First-principles data

Task: estimate the DFT (r2SCAN) result for a Zn atom (bonded to 5 O; 3.19 Å from the defect) at an O vacancy (charge +2; the missing O was bonded to 1 In, 2 Ga and 1 Zn; nearest metals In at 2.3 Å, Zn at 2.3 Å, Ga at 2.4 Å, Ga at 2.7 Å and Ga at 2.9 Å) in InGaZnO₄ in the amorphous state (remark: such values missed their lab check; a learned potential made the glass; includes a lasting rearrangement of the glass; the sign means little, as η is near 1).
Answer: ⁶⁷Zn quadrupolar coupling constant C_Q 21.3 MHz and quadrupolar asymmetry parameter ηQ 0.96

Q: What does ωB97M-V//ωB97X-D3(BJ) give for the gas-phase electron-impact dissociative ionization WSCl₂ + e⁻ → S⁺ + WCl₂ + 2e⁻ (remark: not checked against measurements; a ground state's spin is unsure)?
A: The thermodynamic threshold (T = 0 K) is 15.83 eV.

Q: What does scalar-relativistic ωB97M-V give for an isolated pair of neutral W and Hg atoms (lowest electronic state found, relative to the separate atoms) (remark: not checked against measurements)?
A: The energy relative to the separated atoms at R = 1 Å is 328.2 eV and the energy relative to the separated atoms at R = 1.1 Å is 206.9 eV.

Task: estimate the r²SCAN+rVV10 result for a rearranged form of fluorinated β-Ga2O3(010), with terminal F and bridging F, after replacing 0.7 O per nm² by 2 F each (1.37 nm² slab cell) (remark: from a provisional projection).
Answer: mean ICOHP for F-Ga pairs where the added F binds to 2 Ga -4.37 eV and mean ICOBI per F–Ga bond, added F with 2 Ga neighbors 0.38

Task: estimate the ωB97M-V without VV10//ωB97X-D3(BJ) result for gaseous Rh(C5Me5)(cod) (name: (1,5-cyclooctadiene)(pentamethylcyclopentadienyl)rhodium).
Answer: total dipole moment 1.20 D

Q: What does r²SCAN+rVV10//rev-vdW-DF2 give for CH₃ on CH₂CHCH₂-precovered Rh(111) (3.0 CH₂CHCH₂/nm²) (slab cell with a surface area of 1.01 nm²) (remark: the same calculation in rev-vdW-DF2 missed its lab check on clean surfaces; the slab's lower magnetic state isn't used)?
A: The adsorption energy E_ads (negative = bound) is -1.91 eV and the ΔE_ads relative to the clean surface (positive = weaker adsorption) is 0.22 eV.

Task: estimate the DFT (r2SCAN) result for a substitutional magnesium impurity at the aluminum site (Mg_{Al}) in theta-Al₂O₃ (space group C2/m) (most favourable atomic arrangement for each defect charge) (remark: not checked against measurements).
Answer: charge-state -1 relaxation volume, Fermi level pinned to the valence band edge 5.3 Å³, relaxation volume in charge state -1 with the Fermi level at the conduction band minimum -1.9 Å³, dΔE_f/dε for (001) in-plane biaxial strain (positive in tension), q = -1, εF = 0 at the VBM -114 meV/% and formation energy strain slope, uniaxial tension ∥ [100], q = -1, EF − E_VBM = 0 -22 meV/%

Task: estimate the ωB97X-D3(BJ) result for the gas-phase reaction Si(CH3)3(OCH3) + Si(O)(OSiH3)2 → Si(CH3)3(OSi(OCH3)(OSiH3)2) (second reactant: a molecular model of a silanone, which is an Si=O; surface modeled: silica).
Answer: Hirshfeld charge on the less positive Si at the reaction site in the product 0.46 e and Hirshfeld charge on the more positive Si at the reaction site in the product 0.59 e

Task: estimate the r²SCAN + a Boltzmann size-effect model result for W₂CoB₂ (space group Immm) ((001) single crystal, transport along [100], fully diffuse surface scattering (p = 0)) (remark: not checked against measurements; its bulk resistivity comes from a calculation that missed its lab check).
Answer: ρ(295 K) of a square wire, w = h = 5 nm 38.4 uOhm cm, ρ(295 K) of a square wire, w = h = 10 nm 27.9 uOhm cm and ρ(295 K) of a square wire, w = h = 20 nm 22.7 uOhm cm

Q: What does rev-vdW-DF2 give for the surface reaction H₂* + I* → HI* + H* on the Al-terminated Al₃Ta(110) surface?
A: The H–H distance at the transition state (breaking bond) is 2.38 Å, the hydrogen-iodine distance in the activated complex (bond being formed) is 1.66 Å, the ν_imag of the transition state (magnitude, slab frozen) is 80 cm⁻¹, the Bader charge on the adsorbate in the transition state (net) is -0.91 e and the ZPE correction to the forward barrier is -0.02 eV.

Q: What does HISS give for H_i in a-In-Zn-O (In:Zn = 5:1) (remark: a learned potential made the glass; not checked against measurements; leaves out levels buried in the valence band; some of its traps are shallow in r2SCAN, and may ionise in a larger cell)?
A: The standard deviation over sites of the filled Kohn-Sham defect level (charge -1, as a hydroxyl beside two trapped electrons) is 0.37 eV.

Q: What does transition-state theory on r²SCAN+rVV10 give for bis(ethylcyclopentadienyl)ruthenium adsorbed on a full inhibitor layer of 2,2,6,6-tetramethyl-3,5-heptanedione (enol) (bound by Hthd → C11H19O2* + ½ H2; 1.3 per nm²) on bare (111) face of copper (1.48 nm² periodic slab, gas held at 10 Pa) (remark: not checked against measurements; the inhibitors move aside, over an unknown barrier; with estimated vibrations)?
A: The lg θeq for molecular adsorption at 250 °C, with no reactions considered is -7.9.

Task: estimate the HSE06 ΔSCF on r²SCAN geometries result for an aluminum–aluminum defect pair (Al_{Zr}–Al_{Zr}) in HfZrO₄ (space group Pc) (polar orthorhombic phase, Hf and Zr in alternate (001) planes, charge -2, atom: Al with 6 O at 1.90 to 2.15 Å, part of the defect) (remark: such values missed their lab check, which had only other elements).
Answer: ΔEB(Al 2p) relative to Al_Hf (q = -1) -0.23 eV

Task: estimate the LAK ΔSCF on r²SCAN geometries result for an O atom (neighbours Ga at 1.81 Å (which has 4 O), Zn at 2.03 Å (4 O), In at 2.04 Å (6 O); 2.33 Å from the defect) at interstitial H (charge -1; as H on metal; nearest metals Zn at 1.6 Å, Zn at 2.0 Å, Ga at 2.5 Å, In at 3.2 Å and In at 3.2 Å) in amorphous In-Ga-Zn oxide (In:Ga:Zn = 4:2:3) (remark: not checked against measurements; a learned potential made the glass; usually not the lowest form at this charge; without the cell's charged background, about 0.2 eV higher per unit of positive charge).
Answer: ΔBE(O 1s) relative to the O mean in the defect-free film -0.32 eV

Q: What does r²SCAN-D4//ωB97X-D3(BJ) give for dissociative electron attachment to gas-phase CuCl(PH₃) giving Cu(PH₃)⁻ (a weakly bound complex of fragments) + Cl (remark: not checked against measurements)?
A: The thermodynamic threshold (T = 0 K) is 4.34 eV.

Task: estimate the HSE06-D3(BJ)//r²SCAN+rVV10 result for the etch step (*Si)2(*SiH)Si(CH3) + HCl(g) → (*Si)2SiCl(CH3) + *SiH2 (HCl breaking the Si-Si dimer bond) on (100) silicon with a 2×1 dimer reconstruction and every dimer atom singly H-terminated (A_cell = 1.18 nm²) (remark: r2SCAN+rVV10 missed its lab check on barriers).
Answer: forward barrier from the adsorbed state 1.35 eV, transition state energy ETS referenced to the free reactants 1.17 eV, back-reaction barrier 1.85 eV and overall barrier height (largest energy of any state relative to any preceding state) 1.35 eV